DFT results

1. polar o-phase (Pca21) Hf0.5Zr0.5O2 (101) film with 8 layers of metal ions and vacuum on both sides, polar axis c, Hf and Zr in alternate planes, with 1 × (3 O replaced by 2 N) on each face per 37 Å² cell, faces named by its polarization as cut: r2SCAN+rVV10 (remark: not checked against measurements; the film left that phase as it relaxed, and what it became depends on the search) d_7,8 (cation layers numbered from the P+ surface) 1.480 Å